Simulation summary

| Compound | Symmetry | System | Functional | Remark | Result |
|---|---|---|---|---|---|
| PtCu6 | R-3, No. 148 | neutral interstitial O, 28-atom cell | DFT (PBEsol) | - | density of electronic states g(E) within roughly 0.4 eV on either side of the Fermi level 0.317 states/eV per atom |
| Co3Si | P63/mmc | Sn substituting for Co, 1 in 18 | DFT (PBEsol) | - | density of electronic states g(E) within roughly 0.4 eV on either side of the Fermi level 1.295 states/eV per atom |
| TaMo3Se8 | Pmm2, No. 25 | - | rev-vdW-DF2 | - | density of electronic states g(E) within roughly 0.4 eV on either side of the Fermi level 0.319 states/eV per atom |
| Ag25Ge2 | I4/mmm, No. 139 | middle pair | hybrid DFT (HSE06) | doubtful | density of electronic states g(E) within roughly 0.4 eV on either side of the Fermi level 0.217 states/eV per atom |
| Mg2ZrPt3 | P4/mmm, No. 123 | neutral Pt vacancy (next to 4 Mg, 4 Pt and 4 Zr), 24-atom cell | DFT (PBEsol) | - | density of electronic states g(E) within roughly 0.4 eV on either side of the Fermi level 0.519 states/eV per atom |
| Ti2Al | P63/mmc, No. 194 | neutral Ti vacancy (14-fold site), 36-atom cell | hybrid DFT (HSE06) | - | density of electronic states g(E) within roughly 0.4 eV on either side of the Fermi level 0.649 states/eV per atom |
| Sc2FeAu | P4/mmm, No. 123 | neutral Au-on-Fe antisite defect, 32-atom cell | r2SCAN+rVV10 | - | density of electronic states g(E) within roughly 0.4 eV on either side of the Fermi level 0.535 states/eV per atom |
| A15 Ti3Pd | - | Cd on the Pd site, 1 in 8 | DFT (PBEsol) | - | density of electronic states g(E) within roughly 0.4 eV on either side of the Fermi level 1.292 states/eV per atom |
| Ir3InB | R-3m, No. 166 | Tl on the In site, 1 in 7 | DFT (r2SCAN) | - | density of electronic states g(E) within roughly 0.4 eV on either side of the Fermi level 0.384 states/eV per atom |
| V4CrCo | P4/mmm, No. 123 | neutral interstitial O, 24-atom cell | TM | - | density of electronic states g(E) within roughly 0.4 eV on either side of the Fermi level 0.980 states/eV per atom |
| Mg2NbIn | P4/mmm, No. 123 | neutral Mg-on-In antisite defect, 32-atom cell | HISS | - | density of electronic states g(E) within roughly 0.4 eV on either side of the Fermi level 0.300 states/eV per atom |
| IrGe2 | C2/m, No. 12 | neutral Ge vacancy (site 3 of 3), 36-atom cell | AM05 | - | density of electronic states g(E) within roughly 0.4 eV on either side of the Fermi level 0.413 states/eV per atom |
| Sr2Ag | C2/m, No. 12 | Ba on the Sr site (3-fold site), 1 in 24 | hybrid DFT (HSE06) | - | density of electronic states g(E) within roughly 0.4 eV on either side of the Fermi level 0.692 states/eV per atom |
| Ag3Cu2InSn2 | Pm, No. 6 | Cd on the Ag site (next to 2 Ag, 4 Cu, 2 In and 3 Sn), 1 in 12 | SG4 | - | density of electronic states g(E) within roughly 0.4 eV on either side of the Fermi level 0.330 states/eV per atom |
| Ti4PdS8 | C2/m | Br substituting for S (site 1 of 3), 1 in 16 | hybrid DFT (HSE06) | - | density of electronic states g(E) within roughly 0.4 eV on either side of the Fermi level 0.280 states/eV per atom |
| Pd4CuIn | C2/m, No. 12 | - | DFT (r2SCAN) | - | density of electronic states g(E) within roughly 0.4 eV on either side of the Fermi level 0.478 states/eV per atom |
| Sr2Cu | Pnma, No. 62 | Ba on the Sr site (site 1 of 2), 1 in 16 | rev-vdW-DF2 | - | density of electronic states g(E) within roughly 0.4 eV on either side of the Fermi level 0.808 states/eV per atom |
| Rh7Sn | Fm-3m | - | hybrid DFT (HSE06) | - | density of electronic states g(E) within roughly 0.4 eV on either side of the Fermi level 0.738 states/eV per atom |
| LaCo4B | P6/mmm, No. 191 | Sr on the La site (20-fold site), 1 in 6 | DFT (r2SCAN) | - | density of electronic states g(E) within roughly 0.4 eV on either side of the Fermi level 0.807 states/eV per atom; spin polarisation of the electronic states near the Fermi level -54.78 %; M_tot per cell 25.48 μB; highest spin moment of any atom 1.954 μB |
| Ba3Fe2AlO9 | P-3m1, No. 164 | Ca on the Ba site (site 2 of 2), 1 in 9 | DFT (r2SCAN) | - | density of electronic states g(E) within roughly 0.4 eV on either side of the Fermi level 0.227 states/eV per atom; spin polarisation of the electronic states near the Fermi level 9.99 %; M_tot per cell 21.09 μB; highest spin moment of any atom 3.722 μB |
| In3Ga3Se8 | R-3m | neutral Ga-on-Se antisite (next to 1 Ga and 3 In), 28-atom cell | revTPSS | - | density of electronic states g(E) within roughly 0.4 eV on either side of the Fermi level 0.242 states/eV per atom |
| ordered LaZr0.25Ti0.75Si | I-42m, No. 121 | - | DFT (PBEsol) | - | density of electronic states g(E) within roughly 0.4 eV on either side of the Fermi level 1.184 states/eV per atom; ΔE_mix vs. P4/nmm LaZrSi and P4/nmm LaTiSi 7.787 meV/atom |
| Y8Sb3Te4 | C2/m, No. 12 | Bi on the Sb site (site 1 of 2), 1 in 6 | hybrid DFT (HSE06) | - | density of electronic states g(E) within roughly 0.4 eV on either side of the Fermi level 0.403 states/eV per atom |
| Ca2PtPdSn4 | Amm2, No. 38 | Ag on the Pd site, 1 in 4 | optB88-vdW | - | density of electronic states g(E) within roughly 0.4 eV on either side of the Fermi level 0.350 states/eV per atom |